Calculations on Cd2OSe(110) in I-42d, #122 (7.9-Å-thick slab) with r²SCAN yield a theoretical E_gap of 1.15 eV.
Calculations on Ti2Nb(001) in I4/mmm, #139 (8.7-Å-thick slab) with HISS yield a theoretical E_gap of 0.00 eV. Experimentally, bulk Ti2Nb (phase not stated) has a band gap of 0 eV (a metal, no gap).
Calculations on CoAg3Cu2 in P3m1, #156 with HSE06 yield a theoretical E_gap of 0.00 eV.
Calculations on NbMoW6 in Pmmm, #47 with r²SCAN yield a theoretical E_gap of 0.00 eV.